DFT results

Within HSE06, trigonal Sr2CN2F2 in No. 164 (uniaxial strain ∥ [1-100]: +1%, transverse dimensions constant) is found to have a lowest optical phonon at the zone centre (negative if imaginary) of 72.19 cm⁻¹.
Within r2SCAN, tetragonal Ba2IrZnN in No. 123 ([110] axis strained uniaxially by -1%) is found to have a lowest optical phonon at the zone centre (negative if imaginary) of 28.88 cm⁻¹.
Within CHGNet 0.3.0 (machine-learned potential), SnCSi in Imm2 is found to have a lowest optical phonon at the zone centre (negative if imaginary) of 53.65 cm⁻¹.
tetragonal WRuNi2 in No. 119 was studied in HISS, where its lowest optical phonon at the zone centre (negative if imaginary) equals 139.7 cm⁻¹.